Simulation summary

GGA-PBEsol predicts that Be3Ti (space group R-3m) (uniaxially strained by +0.8% along [11-20]) has a density of states within about 0.4 eV of the Fermi energy of 0.530 states/eV per atom, a spin polarisation near the Fermi level of -8.54 %, a largest on-site spin moment of 0.593 Bohr magnetons, a strain energy per atom of 0.462 meV per atom and a longitudinal stress in uniaxial tension (+) or compression (−) of 1.803 GPa.

GGA-PBE predicts that NbZr3O8 (space group R-3m) (external pressure of 2.5 GPa) (remark: doubtful) has a density of states within about 0.4 eV of the Fermi energy of 0.315 states/eV per atom.

r²SCAN predicts that HfTiNb2O8 (space group C222) (remark: doubtful) has a density of states within about 0.4 eV of the Fermi energy of 0.326 states/eV per atom and a spin polarisation near the Fermi level of 47.68 %.

r2SCAN+rVV10 gives Ge2V2Te5 (space group P-3m1) (P-3m1 chemical order, 29% hetero-pairs) (remark: doubtful) a density of states within about 0.4 eV of the Fermi energy of 0.595 states/eV per atom and a spin polarisation near the Fermi level of 87.18 %.

GGA-PBE predicts that Ta9Co2S6 (space group P-62m) (+1.5% biaxial strain in the (0001) plane, other dimensions held) has a density of states within about 0.4 eV of the Fermi energy of 0.515 states/eV per atom, a strain energy per atom of 6.402 meV per atom and a ⟨σ_∥⟩ (tension positive) of 3.841 GPa.

LDA predicts that ScB5P6 (space group P-62m) (at 2 GPa) has a density of states within about 0.4 eV of the Fermi energy of 0.151 states/eV per atom.

GGA-PBE gives CoInCu (space group P3m1) a density of states within about 0.4 eV of the Fermi energy of 1.012 states/eV per atom and a largest on-site spin moment of 1.595 Bohr magnetons.

r²SCAN predicts that CdAl11 (space group Amm2) has a density of states within about 0.4 eV of the Fermi energy of 0.355 states/eV per atom.

TPSS gives Hf6CN5 (space group C2/m) a density of states within about 0.4 eV of the Fermi energy of 0.256 states/eV per atom.

LDA gives TaWSe4 (space group Pmmn) (uniaxially strained by +2% along [001]) (remark: doubtful) a density of states within about 0.4 eV of the Fermi energy of 0.463 states/eV per atom.

optB88-vdW gives TaWMo2S8 (space group Imm2) a density of states within about 0.4 eV of the Fermi energy of 0.215 states/eV per atom.

LDA predicts that Sn4GeSi7 (space group Cm) has a density of states within about 0.4 eV of the Fermi energy of 0.118 states/eV per atom.

GGA-PBEsol predicts that Ba2FeTaO6 (barium iron tantalate) (space group P4/mmm) (NSP calculation) (remark: doubtful) has a density of states within about 0.4 eV of the Fermi energy of 0.598 states/eV per atom.

r²SCAN predicts that Co2OS (space group R-3m) (ferromagnetic order) has a density of states within about 0.4 eV of the Fermi energy of 0.730 states/eV per atom, a spin polarisation near the Fermi level of -46.04 % and a largest on-site spin moment of 1.610 Bohr magnetons.

MS2 predicts that Ti4Nb2C3N3 (space group Pm) (-0.8% biaxial strain in the (001) plane) has a density of states within about 0.4 eV of the Fermi energy of 0.315 states/eV per atom.

r²SCAN predicts that Co3NiSi8 (space group Pm-3m) has a density of states within about 0.4 eV of the Fermi energy of 0.277 states/eV per atom.

r2SCAN+rVV10 predicts that Hf2TiWO8 (space group Pmmm) (uniaxially strained by +2.4% along [100]) has a density of states within about 0.4 eV of the Fermi energy of 0.206 states/eV per atom, a spin polarisation near the Fermi level of 94.32 % and a largest on-site spin moment of 1.410 Bohr magnetons.

GGA-PBE predicts that zircon-type cerium orthovanadate (-0.8% (100) biaxial strain) (remark: doubtful) has a density of states within about 0.4 eV of the Fermi energy of 0.759 states/eV per atom and a spin polarisation near the Fermi level of 84.46 %.

PBE+rVV10L+U predicts that Tl2Pb2CuO6 (space group I4/mmm) has a density of states within about 0.4 eV of the Fermi energy of 0.087 states/eV per atom.

WC gives Fe7CoPdNi5 (space group P4mm) (-1.5% (001) biaxial strain) a density of states within about 0.4 eV of the Fermi energy of 0.951 states/eV per atom, a spin polarisation near the Fermi level of -16.46 % and a largest on-site spin moment of 2.615 Bohr magnetons.

GGA-PBEsol gives HfZrTi2Ge4Si4 (space group C222) a density of states within about 0.4 eV of the Fermi energy of 0.350 states/eV per atom.

r2SCAN+rVV10 gives Ta2N2PBr (space group Pc) a density of states within about 0.4 eV of the Fermi energy of 0.368 states/eV per atom.

r²SCAN gives In6NP3Sb2 (space group P3m1) (-2.4% strain along the [1-100] axis, no transverse cell relaxation) (remark: doubtful: the k-mesh, or the interpolation on it, may be too coarse) a density of states within about 0.4 eV of the Fermi energy of 0.072 states/eV per atom.

GGA-PBEsol predicts that VSi5C6 (space group P3m1) (alternating spin-up and spin-down (10-10) planes) has a density of states within about 0.4 eV of the Fermi energy of 0.183 states/eV per atom, a largest on-site spin moment of 0.000 Bohr magnetons and a ΔE with respect to the FM-initialized state of 9.10 meV per V atom.